Calculated properties

silver atom replacing sulfur in a free-standing 2H-MoS2 monolayer | rev-vdW-DF2 | thermodynamically stable charge state with the Fermi level at mid-gap 0.00 e
OH substituting for Se in freestanding monolayer 2H-WSe2 | dielectric-dependent range-separated hybrid r²SCAN | thermodynamically stable charge state with the Fermi level at mid-gap 1 e | upper limit of the stable charge-state range 1 e | lowest thermodynamically stable charge state -1 e